First-principles data

Pb2HfZrO6 (lead hafnium zirconium oxide) (space group R3m) by GGA-PBE → CBM effective mass 0.36 m_e
ScGaN2 (scandium gallium nitride) (space group R-3m), Si_N defect, 12.5% Si-doped by GGA-PBE → lattice constant a 3.348 Å, c-axis length 15.22 Å, average distance from the dopant site to its 6 nearest neighbors 2.545 Å, relative change in volume per atom 15.58 %
CrTi3ZrN5 (chromium titanium zirconium nitride) (space group I4mm), (110)-oriented surface, 8.6 Å thick by r²SCAN → work function φ 2.7 eV
AlAs2B (space group C2/m), (110)-oriented surface, 10.5 Å thick by GGA-PBE → surface energy σ 0.9 J/m^2